Ge2Sb2Se5 (P-3m1) | HSE06 + SOC | thermoelectric power of the undoped crystal parallel to the a axis at 600 K -3 μV K⁻¹ | thermoelectric power of the undoped crystal parallel to the a axis at 900 K 2 μV K⁻¹
WSe2 (P-6m2) | HSE06 + SOC | thermoelectric power of the undoped crystal parallel to the a axis at 900 K 18 μV K⁻¹ | c-axis Seebeck coefficient αc (undoped, T = 900 K) -718 μV K⁻¹
TlBa2SbO6 (Fm-3m) | HSE06 + SOC | undoped Seebeck coefficient at 600 K -654 μV K⁻¹ | undoped Seebeck coefficient at 900 K -434 μV K⁻¹
YPtGe2 (Immm) | r2SCAN + SOC (remark: The undoped crystal's own electrons and holes change the coefficient by 10 μV/K or more up to 10²¹ per cm³ at 300 K, up to 10²¹ at 600 K and up to 10²¹ at 900 K, and the second set's often at heavier doping and lower temperature too. Those values hang on the overlap, and on giving electrons and holes the same relaxation time. HSE06 gives these bands no gap) | undoped Seebeck coefficient at 300 K 2 μV K⁻¹
LaInTe2 (Amm2) | HSE06 + SOC | Sb (undoped, 300 K) 29 μV K⁻¹
Ir4Si5 (P2_1/m) | HSE06 + SOC | intrinsic Seebeck coefficient along the direction of highest electrical conductivity at 900 K 0 μV K⁻¹
KAuSe2 (P4/mbm) | HSE06 + SOC | thermoelectric power of the undoped crystal parallel to the a axis at 900 K 661 μV K⁻¹ | c-axis Seebeck coefficient αc (undoped, T = 900 K) -950 μV K⁻¹
rhombohedral Bi2Te3 (R-3m) | HSE06 + SOC | thermoelectric power of the undoped crystal parallel to the a axis at 300 K 4 μV K⁻¹ | thermoelectric power of the undoped crystal parallel to the a axis at 900 K -15 μV K⁻¹
MgAl2Se4 (R-3m) | HSE06 + SOC | undoped Seebeck coefficient at 900 K -903 μV K⁻¹
Ag3(PF6)F2 (C222) | r2SCAN + SOC (remark: The holes are so heavy that they may hop rather than move in bands, which the calculation assumes) | thermoelectric power of the undoped crystal parallel to the a axis at 900 K -861 μV K⁻¹ | Sb (undoped, 900 K) -1016 μV K⁻¹ | c-axis Seebeck coefficient αc (undoped, T = 900 K) -967 μV K⁻¹
K2Mg5Sn3 (I4/mmm) | r2SCAN + SOC (remark: The undoped crystal's own electrons and holes change the coefficient by 10 μV/K or more up to 10²¹ per cm³ at 300 K, up to 10²¹ at 600 K and up to 10²¹ at 900 K, and the second set's often at heavier doping and lower temperature too. Those values, of which some even have their sign reversed, hang on the overlap, and on giving electrons and holes the same relaxation time. r2SCAN can close a real gap. HSE06 gives these bands no gap) | c-axis Seebeck coefficient αc (undoped, T = 900 K) -21 μV K⁻¹
Zn5Te4Se (P3m1) | HSE06 + SOC | c-axis Seebeck coefficient αc (undoped, T = 600 K) -1003 μV K⁻¹ | c-axis Seebeck coefficient αc (undoped, T = 900 K) -520 μV K⁻¹